Task: estimate the r2SCAN result for Ca3 Pd3 Zn2 [Cmcm, No. 63].
Answer: real part of the dielectric function at 633 nm -8.9 and ε2 at 633 nm 11

Q: What does r²SCAN+rVV10 give for S3 Sc1 Sn1 Tl1 [Cmcm, No. 63]?
A: The electron effective mass me* along the a direction is 0.33 m0, the electron effective mass along b is 1.3 m0 and the electron effective mass along [001] is 3.1 m0.

Q: What does GW (G0W0 from r²SCAN) give for Ag3NbTe4 [P-43m]?
A: The calculated lowest direct bandgap is 2.21 eV, the Z_VBM is 0.77, the QP renormalization factor Z_CBM is 0.74, the calculated Eg^SOC is 1.73 eV and the calculated minimum direct band gap with spin-orbit coupling is 2.19 eV.

Task: estimate the r²SCAN+U result for CuAsTeO6 [P-31c].
Answer: volume 11.4 Å³/atom

Task: estimate the HSE06 result for Ag1 Ba2 Bi2 [C2/m, No. 12].
Answer: calculated Eg^SOC 0.00 eV

Task: estimate the r2SCAN result for La3Ag2Zn7 [R-3m].
Answer: real part of the dielectric function at 633 nm -7.1 and ε2 at 633 nm 19

Q: What does r2SCAN give for Mn1 Ta2 W1 [Pmma, No. 51]?
A: The colour parameter L* is 80, the CIE 1976 a* coordinate is -1, the b* (CIELAB color) is 0.00 and the chroma in the CIE L*a*b* colour space is 1.

Q: What does r²SCAN+rVV10 give for Cd1 I6 Po1 [C2/m, No. 12]?
A: The energy above the convex hull is 34 meV per atom, the cohesive energy is 1.94 eV atom⁻¹, the crystallographic density Dx is 5.41 g cm⁻³ and the E_form (SOC) is -0.325 eV atom⁻¹.

Q: What does r2SCAN give for CaMg2MnS4 [I4/mmm]?
A: The number of 3d electrons per manganese atom in filled states is 5.3, the centroid of the occupied Mn 3d PDOS (E_VBM = 0) is -2.53 eV, the number of 3p electrons per sulfur atom in filled states is 5.4 and the centroid of the occupied S 3p PDOS (E_VBM = 0) is -2.75 eV.

Q: What does r2SCAN give for Ag2 In4 Sr1 [Pnma, No. 62]?
A: The electric field gradient Vzz at Sr is 2.48 ×10²¹ V/m², the EFG asymmetry parameter η at the Sr site is 0.58, the magnitude of CQ(Sr) is 18.3 MHz and the highest-frequency Sr NQR line is 2.96 MHz.

Task: estimate the r2SCAN result for Ca2 Mn1 Pt3 [R-3m, No. 166].
Answer: number of 3d electrons per manganese atom in filled states 5.5, barycentre of the filled part of the Mn 3d band referenced to the Fermi energy -3.11 eV, number of 5d electrons per platinum atom in filled states 9.2 and barycentre of the filled part of the Pt 5d band referenced to the Fermi energy -3.31 eV

Q: What does r2SCAN give for Ge1 Mn3 Rh4 [I4/mmm, No. 139]?
A: The imaginary part of the interband dielectric function at 0.5 eV is 36, the imaginary part of the interband dielectric function at 0.75 eV is 27, the imaginary part of the interband dielectric function at 1 eV is 28, the imaginary part of the interband dielectric function at 1.25 eV is 28, the imaginary part of the interband dielectric function at 1.5 eV is 27 and the imaginary part of the interband dielectric function at 2 eV is 19.

Task: estimate the r2SCAN result for Pt2 Rh5 Ru1 [I4/mmm, No. 139].
Answer: nearest-neighbour spacing d(Rh–Rh) 2.66 angstrom, Ru–Rh nearest-neighbor distance 2.66 angstrom and nearest-neighbour spacing d(Pt–Pt) 2.70 angstrom

Task: estimate the r²SCAN+rVV10 result for H1 Sb1 Sr2 [P4/nmm, No. 129].
Answer: electron DOS mass mde 0.85 m0, effective conduction band density of states (300 K) 2e+19 cm⁻³, CB1–CB2 separation 0.00 eV, hole effective mass 0.69 m0, mdh* 2.1 m0 and effective density of states for holes at T = 300 K 7.4e+19 cm⁻³

Q: What does r2SCAN give for Al1 Co4 Sc3 [Pmmm, No. 47]?
A: The number of 3d electrons per scandium atom in filled states is 2.0, the barycentre of the filled part of the Sc 3d band referenced to the Fermi energy is -1.83 eV, the number of 3d electrons per cobalt atom in filled states is 7.9, the barycentre of the filled part of the Co 3d band referenced to the Fermi energy is -1.69 eV, the number of 3p electrons per aluminum atom in filled states is 2.5 and the barycentre of the filled part of the Al 3p band referenced to the Fermi energy is -3.16 eV.

Q: What does r²SCAN+rVV10 give for C6H5NO4S [P21/c]?
A: The H–O nearest-neighbor distance is 1.01 angstrom, the C–H nearest-neighbor distance is 1.08 angstrom, the C–O nearest-neighbor distance is 1.23 angstrom, the O–N nearest-neighbor distance is 1.24 angstrom, the nearest-neighbour spacing d(C–C) is 1.38 angstrom and the C–S nearest-neighbor distance is 1.70 angstrom.

Q: What does r2SCAN give for Al2 Bi1 Ga1 O6 [C2/c, No. 15]?
A: The energy above the convex hull is 112 meV per atom, the cohesive energy is 5.34 eV atom⁻¹, the crystallographic density Dx is 5.66 g cm⁻³ and the E_form (SOC) is -2.354 eV atom⁻¹.

Task: estimate the r2SCAN result for C1 Sc1 Sn1 Ti1 [P-3m1, No. 164].
Answer: Ti–C nearest-neighbor distance 2.18 angstrom, Sc–C nearest-neighbor distance 2.25 angstrom and Ti–Sn nearest-neighbor distance 2.97 angstrom

Q: What does r²SCAN+U give for Ac2 Cu1 Mn1 O6 [C2/m, No. 12]?
A: The volume is 12.2 Å³/atom.

Task: estimate the HSE06 result for Na2Pu2O7 [C2/m].
Answer: calculated lowest direct bandgap 1.87 eV

Q: What does r2SCAN give for Au2 In1 La2 [P4/mbm, No. 127]?
A: The second-order elastic constant C11 is 94.6 GPa, the second-order elastic constant C12 is 56.9 GPa, the second-order elastic constant C13 is 63.5 GPa, the second-order elastic constant C33 is 96.3 GPa, the second-order elastic constant C44 is 32.7 GPa and the second-order elastic constant C66 is 31.1 GPa.

Task: estimate the r2SCAN result for Bi2 I1 La1 O8 [Cmmm, No. 65].
Answer: electron effective mass along [001] 0.58 m0, electron effective mass along b 0.73 m0 and electron effective mass me* along the a direction 3.1 m0

Q: What does r²SCAN+rVV10 give for C10H16Cl6 [C2/c, No. 15]?
A: The mean C Bader volume is 7.7 Å^3, the mean H Bader volume is 6.2 Å^3 and the mean Cl Bader volume is 28.9 Å^3.

Q: What does r2SCAN give for Ag2 Br6 Hg7 P8 [C2/m, No. 12]?
A: The second-order elastic constant C46 is 0.8 GPa.